Simulation summary

Task: estimate the r²SCAN result for a neutral Ti vacancy in tetragonal YTi2Al4 (I4/mmm) (supercell size: 28 atoms).
Answer: average outward breathing displacement of the defect's nearest neighbours -0.011 Å and largest atomic shift in the host crystal 0.068 Å

Task: estimate the GGA-PBEsol result for a neutral La-on-Y antisite in orthorhombic La2YNi (Pnma) (supercell size: 32 atoms).
Answer: average outward breathing displacement of the defect's nearest neighbours 0.011 Å and largest atomic shift in the host crystal 0.053 Å

Q: What does r²SCAN give for a neutral Pt-on-Pd antisite in rhombohedral Sc4RhPt2Pd (R-3m) (supercell size: 32 atoms)?
A: The average outward breathing displacement of the defect's nearest neighbours is -0.010 Å and the largest atomic shift in the host crystal is 0.019 Å.

Q: What does r²SCAN give for a neutral Ir vacancy (next to 8 Co and 4 Ni) in tetragonal Ir2RhCo4Ni (P4/mmm) (supercell size: 32 atoms)?
A: The average outward breathing displacement of the defect's nearest neighbours is -0.043 Å and the largest atomic shift in the host crystal is 0.069 Å.

Task: estimate the r²SCAN result for a neutral Y vacancy in YRh2As2 (P4/nmm) (30-atom cell).
Answer: average outward breathing displacement of the defect's nearest neighbours -0.002 Å and largest atomic shift in the host crystal 0.069 Å

Task: estimate the r²SCAN result for a neutral Al vacancy in hexagonal Ti2Cu3Al (P63/mmc) (supercell size: 36 atoms).
Answer: average outward breathing displacement of the defect's nearest neighbours -0.079 Å and largest atomic shift in the host crystal 0.080 Å

Q: What does r²SCAN give for a neutral Zn vacancy in rhombohedral Hg3ZnSe2Te2 (R3m) (supercell size: 32 atoms)?
A: The average outward breathing displacement of the defect's nearest neighbours is -0.040 Å and the largest atomic shift in the host crystal is 0.398 Å.

Q: What does r²SCAN give for a neutral Al vacancy (site 1 of 2) in orthorhombic Sc2Al3N5 (Imm2) (supercell size: 50 atoms)?
A: The average outward breathing displacement of the defect's nearest neighbours is 0.255 Å and the largest atomic shift in the host crystal is 0.315 Å.

Task: estimate the r²SCAN result for a neutral Ti-on-Sn antisite in Ti3Sn (Pm-3n) (32-atom cell).
Answer: average outward breathing displacement of the defect's nearest neighbours -0.096 Å and largest atomic shift in the host crystal 0.109 Å

Q: What does r²SCAN give for a neutral Si-on-Ni antisite (site 1 of 2) in orthorhombic CoNi3Si8 (Fmmm) (supercell size: 24 atoms)?
A: The average outward breathing displacement of the defect's nearest neighbours is 0.089 Å and the largest atomic shift in the host crystal is 0.094 Å.

Q: What does r²SCAN give for a neutral Ta vacancy (site 2 of 2) in monoclinic Ta2NbW3C6 (Cm) (supercell size: 24 atoms)?
A: The average outward breathing displacement of the defect's nearest neighbours is 0.099 Å and the largest atomic shift in the host crystal is 0.114 Å.

Task: estimate the r²SCAN result for a neutral Te vacancy (4-fold site) in rhombohedral Ru3Te8 (R-3) (supercell size: 33 atoms).
Answer: average outward breathing displacement of the defect's nearest neighbours 0.054 Å and largest atomic shift in the host crystal 0.333 Å

Q: What does r²SCAN give for a neutral Ba vacancy in tetragonal Ba2Ag3InAl4 (P-4m2) (supercell size: 30 atoms)?
A: The average outward breathing displacement of the defect's nearest neighbours is -0.062 Å and the largest atomic shift in the host crystal is 0.180 Å.

Task: estimate the r²SCAN result for a neutral Ca vacancy in Ca2CrPO7 (Cm) (33-atom cell).
Answer: average outward breathing displacement of the defect's nearest neighbours 0.394 Å and largest atomic shift in the host crystal 0.851 Å

Task: estimate the r²SCAN result for a neutral Sb-on-Ga antisite (site 3 of 6) in orthorhombic Ga6PAs4Sb (Pmm2) (supercell size: 24 atoms).
Answer: average outward breathing displacement of the defect's nearest neighbours 0.264 Å and largest atomic shift in the host crystal 0.310 Å

Task: estimate the r²SCAN result for a neutral Hf vacancy in rhombohedral HfSeH2 (R3m) (supercell size: 32 atoms).
Answer: average outward breathing displacement of the defect's nearest neighbours 0.241 Å and largest atomic shift in the host crystal 1.668 Å

Task: estimate the r²SCAN result for a neutral Ir vacancy in Mo6IrPt (Pm-3) (32-atom cell).
Answer: average outward breathing displacement of the defect's nearest neighbours -0.072 Å and largest atomic shift in the host crystal 0.073 Å

Task: estimate the r²SCAN result for a neutral P vacancy in tetragonal HfNi4P2 (P42/mnm) (supercell size: 28 atoms).
Answer: average outward breathing displacement of the defect's nearest neighbours -0.049 Å and largest atomic shift in the host crystal 0.220 Å

Task: estimate the r²SCAN result for a neutral Pt vacancy (site 3 of 5) in tetragonal NbMnPt14 (P4/mmm) (supercell size: 32 atoms).
Answer: average outward breathing displacement of the defect's nearest neighbours -0.041 Å and largest atomic shift in the host crystal 0.080 Å

Q: What does r²SCAN give for a neutral F vacancy in rhombohedral YCuF6 (R-3) (supercell size: 32 atoms)?
A: The average outward breathing displacement of the defect's nearest neighbours is -0.123 Å and the largest atomic shift in the host crystal is 0.413 Å.

Task: estimate the r²SCAN result for a neutral Pd-on-Ge antisite in PtPd4InGe (P4/mmm) (28-atom cell).
Answer: average outward breathing displacement of the defect's nearest neighbours 0.084 Å and largest atomic shift in the host crystal 0.086 Å

Task: estimate the r²SCAN result for a neutral Rh vacancy in KSrRhH6 (F-43m) (36-atom cell) (remark: doubtful: the result may have an error that comes from the set-up or the analysis).
Answer: average outward breathing displacement of the defect's nearest neighbours -0.670 Å

Task: estimate the r²SCAN result for a neutral Sn vacancy in rhombohedral CdAl2SnO6 (R3) (supercell size: 40 atoms).
Answer: average outward breathing displacement of the defect's nearest neighbours 0.163 Å and largest atomic shift in the host crystal 0.265 Å

Q: What does r²SCAN give for a neutral As vacancy (site 2 of 3) in Al6P2As3Sb (Pmm2) (24-atom cell)?
A: The average outward breathing displacement of the defect's nearest neighbours is -0.239 Å and the largest atomic shift in the host crystal is 0.342 Å.